Calculated properties

[rSCAN] ZrNb2Pt (space group P4_2/mmc) (remark: doubtful: it includes the strain energy of another functional's geometry): energy of formation = -0.50 eV/atom
[HSE06] NbMoW10 (space group P-1): energy of formation = -0.03 eV/atom
[HSE06] Rb2MnI5Br (space group I4mm) (remark: doubtful: it includes the strain energy of another functional's geometry): energy of formation = -1.06 eV/atom
[PBEsol] Sr2PdIn3 (space group Cm): energy of formation = -0.57 eV/atom
[rSCAN] Ta2AuGa (space group Cmm2): energy of formation = -0.11 eV/atom
[GAM] CsRb4AgO2Te (space group P4/mmm): energy of formation = -0.81 eV/atom
[LDA] GeHf2C3 (space group P3m1): energy of formation = 0.04 eV/atom
[SevenNet-0 (machine-learned potential)] beta-TaNO (space group P21/c): energy of formation = -1.97 eV/atom
[HSE06] BaSr3AsBiO (space group I4mm): energy of formation = -1.67 eV/atom
[r2SCAN+D3(BJ)+SOC] YZrCu2Ga2 (space group P-6m2): energy of formation = -0.55 eV/atom
[LDA] γ-CuI (space group F-43m): energy of formation = -0.38 eV/atom; vs observed: formation enthalpy -68 kJ/mol (cubic, 298 K)
[GAM] ZrCuIn (space group F-43m): energy of formation = 0.20 eV/atom
[r2SCAN] NaBeAs (space group P6_3/mmc): energy of formation = -0.54 eV/atom
[optB88-vdW] ZrCoNiZn (space group F-43m): energy of formation = -0.36 eV/atom
[PBEsol] W5MoSi2 (space group P-4m2): energy of formation = -0.15 eV/atom
[r2SCAN+SOC] Ca5Mg (space group P-6m2): energy of formation = 0.04 eV/atom